Simulation summary

Q: What does HSEsol give for hexagonal La₇Ir₃ [P6₃mc]?
A: The density of electronic states g(E) within roughly 0.4 eV on either side of the Fermi level is 0.874 states/eV per atom.

Task: estimate the DFT-PBEsol result for tetragonal La₂Pd₄Ga₃Al [P4̄m2].
Answer: density of electronic states g(E) within roughly 0.4 eV on either side of the Fermi level 0.694 states/eV per atom

Task: estimate the SOGGA result for orthorhombic La₂PtNi₄Sb₃ [C222].
Answer: density of electronic states g(E) within roughly 0.4 eV on either side of the Fermi level 0.771 states/eV per atom

Q: What does DFT-r2SCAN give for monoclinic Ru₈PbB₉ [Cc] (intermediate defect pair)?
A: The density of electronic states g(E) within roughly 0.4 eV on either side of the Fermi level is 0.259 states/eV per atom.

Task: estimate the DFT-r2SCAN result for a neutral Ti vacancy (next to 6 Al, 6 Pd and 2 Ti) in Ti3Pd2Al2 [R-3m] (28-atom cell).
Answer: density of electronic states g(E) within roughly 0.4 eV on either side of the Fermi level 0.518 states/eV per atom, spin polarization near E_F 20.67 %, net spin magnetisation per cell 13.57 μB and largest local magnetic moment (spin contribution) 1.264 μB

Task: estimate the AM05 result for a Pb_In center (6-fold site) in trigonal Ni₂Ag₂In₅Bi [P3m1] (1/15 substitution).
Answer: density of electronic states g(E) within roughly 0.4 eV on either side of the Fermi level 0.441 states/eV per atom

Task: estimate the SOGGA result for Fe substituting for Pt in Pt2CuAl2 [P4/mbm] (1 in 12).
Answer: density of electronic states g(E) within roughly 0.4 eV on either side of the Fermi level 0.287 states/eV per atom

Q: What does MVS give for orthorhombic TaNbNi [Fddd]?
A: The density of electronic states g(E) within roughly 0.4 eV on either side of the Fermi level is 0.998 states/eV per atom.

Task: estimate the DFT (LDA) result for orthorhombic Sr₂FeCoN₄ [Cmc2₁].
Answer: density of electronic states g(E) within roughly 0.4 eV on either side of the Fermi level 0.592 states/eV per atom

Q: What does DFT-PBEsol give for a neutral Nb-on-Ni antisite in NbCo4Ni [F-43m] (24-atom cell)?
A: The density of electronic states g(E) within roughly 0.4 eV on either side of the Fermi level is 1.439 states/eV per atom, the spin polarization near E_F is -35.42 % and the largest local magnetic moment (spin contribution) is 0.765 μB.

Q: What does r2SCAN+D3(BJ) give for monoclinic NbSn₂Te₄Se₂ [C2/m]?
A: The density of electronic states g(E) within roughly 0.4 eV on either side of the Fermi level is 0.401 states/eV per atom.

Task: estimate the DFT-HSE06 result for monoclinic Ag₅Al₇ [P2/m].
Answer: density of electronic states g(E) within roughly 0.4 eV on either side of the Fermi level 0.299 states/eV per atom

Q: What does DFT (LDA) give for tetragonal VW₂B₂ [P4/mbm]?
A: The density of electronic states g(E) within roughly 0.4 eV on either side of the Fermi level is 0.471 states/eV per atom.

Q: What does DFT-PBEsol give for SrCuPtGe2 [I-4m2]?
A: The density of electronic states g(E) within roughly 0.4 eV on either side of the Fermi level is 0.463 states/eV per atom.

Q: What does DFT-PBEsol give for a Cr_Nb center in A15 Nb₃Al [Pm3̄n] (1/24 substitution)?
A: The density of electronic states g(E) within roughly 0.4 eV on either side of the Fermi level is 1.234 states/eV per atom, the spin polarization near E_F is -2.11 %, the net spin magnetisation per cell is 1.784 μB and the largest local magnetic moment (spin contribution) is 1.083 μB.

Task: estimate the HISS result for Re substituting for Si in Nb5Si3 [P63/mcm] (1 in 12).
Answer: density of electronic states g(E) within roughly 0.4 eV on either side of the Fermi level 0.394 states/eV per atom